First-principles data

1. barium iron tantalate (Ba₂FeTaO₆) (#225): r2SCAN+U rigidity modulus 95 GPa, elastic modulus (E) 239 GPa